PET-OMat-S (machine-learned potential) run on monoclinic AsIn5NP2Sb (No. 8) finished: longitudinal wave velocity of the polycrystalline aggregate = 4.076 km s⁻¹, transverse acoustic velocity v_T in polycrystalline form = 2.188 km s⁻¹, elastic Debye temperature θ_D = 245.0 K
r2SCAN run on GeSn4C (Cm), at 3 GPa finished: longest Ge–X distance (X = first-shell neighbor) = 1.967 Å, ΔV/V_0 = -4.310 %
MACE-MPA-0 (machine-learned potential) run on Nb2MoZn (P4/mmm) finished: lowest Γ-point phonon frequency excluding acoustic modes (imaginary reported as negative) = 97.76 1/cm
HSE06+D3(BJ) run on trigonal Pt2Se7TeZr2 (No. 156) finished: lowest Γ-point phonon frequency excluding acoustic modes (imaginary reported as negative) = 27.13 1/cm
PBEsol run on cubic CaLi2Si (No. 216) (remark: doubtful: the gap is so narrow that the bands may be inverted) finished: electron band mass = 0.36 m₀
PBEsol run on PbGe (Pmm2) finished: lowest Γ-point phonon frequency excluding acoustic modes (imaginary reported as negative) = 14.64 1/cm
OFR2 run on tetragonal AgAuSc (No. 107), uniaxial [110] strain of +1% finished: average DOS within approximately ±0.2 eV of the Fermi level = 0.365 states/eV per atom, mean Fermi velocity ⟨v_F⟩ = 5.518 10⁵ m/s, energy difference ΔE with respect to the unstrained lattice = 0.969 meV atom⁻¹, uniaxial stress (tension positive) = 1.839 GPa
PBEsol+D3(BJ)+U run on orthorhombic As2Mg3PRbZn (No. 25) finished: calculated lowest direct band-gap energy E_dir = 0.989 eV